Calculated properties

- gaseous AlHF2: r2SCAN+rVV10 dimerisation energy (per dimer, negative if bound) -2.13 eV
- gaseous InFBr2: r2SCAN+rVV10 dimerisation energy (per dimer, negative if bound) -2.10 eV